{"compound": "the reaction H2O* + Cl* → HCl* + OH* on Si/Ti-terminated Ti5Si3(0001)", "method": "r²SCAN+rVV10//rev-vdW-DF2", "remark": "not checked against measurements; run without spin, with rev-vdW-DF2's change with spin added; the program warned about an electronic state", "surface reaction energy ΔE, each adsorbate in its own cell [eV]": 0.96}
{"compound": "Ga DB backed by three N atoms near the interface of Si3N4 with the polar faces of GaN", "system": "0.6 Å into the GaN from interface 1, the Ga face, (0001), of GaN against Si3N4, total charge 0, reaction: Ga-H + HF → Ga-F + H2", "method": "r²SCAN+rVV10", "remark": "one path at one site in one model; not checked against measurements", "energy of the separated products relative to the separated reactants [eV]": -1.17}
{"compound": "BAs", "space_group": "F-43m", "system": "interstitial Li at the B core of the 30° Shockley partial, Burgers vector 1/6⟨112⟩, line along ⟨110⟩, glide plane (111), core structure: glide set, with its core atoms paired along the line, one defect per 13.5 Å of line", "method": "HSE06 on r²SCAN geometries", "remark": "the same calculation in r2SCAN missed its lab check in Si; includes the potential of a charged line, which depends on the cell", "defect–dislocation interaction energy, attraction counted as positive, Fermi energy 0.12 eV above the valence band edge [eV]": 0.99, "defect–dislocation interaction energy, attraction counted as positive, Fermi energy 1.16 eV above the valence band edge [eV]": 0.99}
{"compound": "the aqueous equilibrium [Sn(C5H7O2)(H2O)2]⁺ ⇌ [Sn(C5H7O2)(OH)(H2O)] + H⁺", "system": "ligand, in any protonation state: acetylacetonate", "method": "ωB97M-V/SMD//B3LYP-D4 with 12 explicit outer waters plus a DLPNO-CCSD(T) correction found without them", "remark": "the same calculation in ωB97M-V/SMD missed its lab check; the method's mean absolute error on like measurements is 1.9 log units", "ionisation constant pKa at 25 °C": 2.4}
{"compound": "F on O's site in amorphous InGaZnO4 (cooled at 270 K/ps)", "system": "at an O site originally bonded to Ga at 1.80 Å, In at 2.16 Å, In at 2.17 Å", "method": "HSE06", "remark": "a learned potential made the glass; not checked against measurements; one site in one model; one of its charges may have a lower form; includes a lasting rearrangement of the glass", "transition level ε(+1/-1) measured down from the CBM [eV]": -0.44}
{"compound": "cubic BN", "space_group": "F-43m, #216", "system": "antisite B on the N sublattice (B_N), charge +3, spin 1/2, about C1 symmetry, nucleus: N with 4 B at 1.48 to 1.58 Å, 2.69 Å from the atom with the most spin", "method": "HSE06", "remark": "this charge is never the stable one", "principal component of A(¹⁴N) with the smallest absolute value [MHz]": 2.37, "¹⁴N HFC principal value Aii (second largest in magnitude) [MHz]": 2.40, "¹⁴N HFC tensor principal value of greatest magnitude [MHz]": 8.62, "core spin-polarisation contribution to the ¹⁴N Fermi contact term [MHz]": -1.72}
{"compound": "wurtzite GaN", "space_group": "P63mc", "system": "In on Ga's site next to a vacancy of N, charge +2, spin 1/2, about Cs symmetry, nucleus: Ga with 3 N at 1.88 Å, 3.38 Å from the atom with the most spin", "method": "PBEsol on HSE06 geometries", "remark": "the isotropic part lacks core polarization", "⁶⁹Ga isotropic hyperfine coupling [MHz]": -17.8, "Ga-69 dipolar hyperfine constant A_dip (A∥ = A_iso + 2A_dip) [MHz]": 12.5}
{"compound": "4H-SiC", "space_group": "P6_3mc, #186", "system": "Ag-for-Si substitution (Ag_Si), hexagonal Si position in the 4H lattice, charge q = -1, 2 unpaired e⁻, free-carrier scattering omitted, defects at 1E20/cm3", "method": "r²SCAN + T-matrix and Boltzmann transport", "remark": "this method missed its lab check on dopants that give free carriers; the defect's scattering is probably a little low; leaves out scattering by the defect's spin or reorientation; rough, as its electronic state depends on the k-points; the force constants are rough; sensitive to a small gap between the defect's levels", "mode-averaged phonon-defect scattering rate at ν = 2 THz [ns⁻¹]": 5.3, "mode-averaged phonon-defect scattering rate at ν = 3 THz [ns⁻¹]": 310, "mode-averaged phonon-defect scattering rate at ν = 4 THz [ns⁻¹]": 440, "mode-averaged phonon-defect scattering rate at ν = 6 THz [ns⁻¹]": 200, "mode-averaged phonon-defect scattering rate at ν = 8 THz [ns⁻¹]": 170, "mode-averaged phonon-defect scattering rate at ν = 12 THz [ns⁻¹]": 150}
{"compound": "periclase (MgO)", "system": "Ti-for-Mg substitution paired with a B-for-Mg substitution (Ti_Mg–B_Mg), defect charge +1, C1 point symmetry", "method": "HSE06 at r²SCAN's lattice", "average distance between the defect B atom and 3 neighboring O atoms [angstrom]": 1.398}
{"compound": "amorphous InZnO_x (In/Zn = 1/2)", "system": "O atom (bonded to 1 In and 3 Zn at 1.94 to 2.07 Å), pristine, quenched model 6", "method": "LAK on r²SCAN geometries", "remark": "such values missed their lab check; a learned potential made the glass", "¹⁷O C_Q [MHz]": -2.49}
{"compound": "isolated Ir adatom on Au(111) under 1.5% biaxial tensile strain", "method": "r²SCAN+rVV10", "remark": "not checked against measurements; functionals disagree on its spin", "activation energy for adatom hopping along the easiest direction [eV]": 0.120, "adatom–surface atom exchange barrier, Eex [eV]": 0.579}
{"compound": "aniline adsorbed on chlorinated α-Al2O3(0001), with 5.1 terminal Cl and 5.1 bridging OH per nm²", "system": "not dissociated, surface concentration 0.73E14 cm-2", "method": "ωB97M-V//r²SCAN+rVV10", "remark": "not checked against measurements; distant slab atoms move, so it may depend on the cell's size; at best metastable, as a reacted form is lower in r2SCAN+rVV10", "adsorption energy (negative if bound) [eV]": -0.96}
{"compound": "Ge(OGeH3)(GeH3)2-GeH3 + OH⁻ in water, Ge-Ge bond cleavage (cluster model of native-oxide-capped germanium)", "system": "explicit solvation by 3 extra waters, 1 molar etchant, direct channel, not via an adduct", "method": "ωB97M-V/SMD//B3LYP-D4", "remark": "this method missed its lab check", "electronic complexation energy (reactant complex minus separated reactants) [kJ mol⁻¹]": -39.3, "ΔE(TS2, H transfer) relative to separated reactants [kJ mol⁻¹]": 24.0, "ΔEel(separated reactants → product complex) [kJ mol⁻¹]": -41.0}
{"compound": "single interstitial B atom in a-Ni50Zr50", "system": "optimized from starting points in the largest free-volume pockets, avg. over sites", "method": "r2SCAN", "remark": "a learned potential made the glass", "electrons lost by B at the lowest-barrier hop's transition state (Bader analysis) [e]": -0.96, "volume of the Bader basin of B at the easiest hop's saddle [Å³]": 12.2, "magnetic moment of B at the saddle point of the jump with the lowest migration barrier [μ_B]": 0, "nearest-neighbor distance of B at the saddle point of the lowest-barrier hop [angstrom]": 1.92}
{"compound": "Si(110):H (1 H per top Si)", "system": "etch step (*Si)(*SiH)2Si• + CH3F(g) → (*Si)(*SiH)2SiF + CH3(g) (the dangling bond taking F from CH3F), lateral cell size: 1.25 nm²", "method": "HSE06-D3(BJ)//r²SCAN+rVV10 with a ωB97M-V cluster correction", "remark": "not checked against measurements", "energy change on adsorption of the intact reactant (negative if bound) [eV]": -0.14, "energy of reaction for infinitely separated reactants and products [eV]": -0.93, "energy change on forming the adsorbed products from the separated reactants [eV]": -1.06, "E_des of the gaseous product [eV]": 0.13}
{"compound": "amorphous GaZnO_x (Ga/Zn = 5/1)", "system": "H atom (neighbours Ga at 1.68 Å (which has 4 O), Zn at 1.76 Å (4 O); nearest O at 2.43 and 2.51 Å) at an O vacancy with one H 2.3 Å away (charge 0; as H on metal; the missing O was bonded to 3 Ga; the metals nearest to the vacant site are Ga at 1.8 Å, Ga at 2.0 Å, Ga at 2.2 Å, Ga at 3.1 Å and Zn at 3.4 Å)", "method": "HSE06 on r²SCAN geometries", "remark": "a learned potential made the glass; this form is never the stable one in HSE06", "s-orbital spin population in the atom's PAW sphere [electrons]": 0.011}
{"compound": "amorphous gallium zinc oxide (1:1 Ga:Zn) with one O replaced by F", "system": "on a threefold O site with Ga neighbors at 1.85, 1.86 and 1.87 Å in the pristine host, Fermi energy at the conduction band edge, with respect to ½F2 and ½O2", "method": "HSE06", "remark": "a learned potential made the glass; not checked against measurements; one site in one model; the ion has left its site, so it's more like an interstitial near a neutral vacancy; includes a lasting rearrangement of the glass", "E_form, charge state -1 [eV]": 0.53}
{"compound": "B interstitial inside the layer of free-standing monolayer 1T-SnS2", "method": "HSE06", "remark": "depends on the cell's size; such values missed their lab check", "transition level ε(+1/0) measured from the VBM [eV]": 2.03, "transition level ε(+1/0) measured down from the CBM [eV]": 0.49, "CTL (+1/0) w.r.t. vacuum [eV]": -5.41, "transition level ε(0/-1) measured from the VBM [eV]": 2.59, "transition level ε(0/-1) measured down from the CBM [eV]": -0.07, "CTL (0/-1) w.r.t. vacuum [eV]": -4.85}
{"compound": "hydrogen transfer from cyclo[CH2CH2CH2CH2CH2]* to the mixed Al–Cu-terminated η2-CuAl(001) surface (axes b < c < a), giving cyclo[CH2CH2CH2CH2CH]* + H*", "method": "RPBE//rev-vdW-DF2", "ETS relative to the gas-phase reactant [eV]": 1.64}
{"compound": "Si2N2O", "space_group": "Cmc21", "system": "Co on Si's site, charge 0, spin 5/2, about C1 symmetry, nucleus: Si with 1 O at 1.62 Å and 3 N at 1.71 to 1.73 Å, 2.98 Å from the atom with the most spin", "method": "PBEsol on HSE06 geometries", "site spin magnetisation (Voronoi-cell integration) [electrons]": 0.023}
{"compound": "gas-phase protolysis MoHCp(CO)3 + HCl → MoCpCl(CO)3 + H2", "method": "ωB97M-V//ωB97X-D3(BJ)", "remark": "this method missed its lab check on activation energies", "H(TS) − H(separated reactants) at 298 K on the singlet (S = 0) surface [kJ mol⁻¹]": 141.9}
{"compound": "Cl/Pd(111) with 3.8 Cl atoms nm⁻² adsorbed on the originally clean surface", "system": "reaction 1/2 Cl2(g) → Cl(surface), in-plane supercell area: 0.79 nm2", "method": "RPBE//r²SCAN+rVV10", "remark": "r2SCAN+rVV10 missed its lab check; its electronic state is in doubt; r2SCAN+rVV10's magnetism here may be an artefact", "cumulative average reaction energy up to this coverage, starting from zero [eV]": -1.28, "mean reaction energy between 1.3 nm⁻² and this coverage [eV]": -1.26}
{"compound": "ligand-exchange pathway from W(CH3)3F3 + Al(CH3)3 to W(CH3)4F2 + Al(CH3)2F in the gas phase", "method": "PBE0-D3(BJ)//ωB97X-D3(BJ)", "remark": "not checked against measurements", "298 K enthalpy of the transition structure for elementary step 2 of 2 on the singlet PES relative to infinitely separated reactants [kJ mol⁻¹]": -60.1}
{"compound": "Ge dangling bond (backed by three Si) with added OH near the interface of SiO2 on relaxed Si0.75Ge0.25(001)", "system": "at a depth of 0.6 Å in the Si0.75Ge0.25 from interface 2", "method": "HSE06", "remark": "one site in one model; a metastable level; a lower structure may be missing; the passivant doesn't stay bonded at the defect; the defect moves or rebonds away from this site; its rebonding leaves an atom further out short of a bond; its depth differs with its charge; this method missed its lab check", "-1/-2 CTL relative to the Si0.75Ge0.25 VBM [eV]": 0.98}